{"compound": "low-density a-InGaZnO4 (ρ = 5.53 g/cm³)", "system": "Zn atom (bonded to 5 O at 1.92 to 2.24 Å), quenched, defect-free, sample ID 6", "method": "HSE06 on r²SCAN geometries", "remark": "such values missed their lab check; a learned potential made the glass", "C_Q(⁶⁷Zn) [MHz]": -24.7}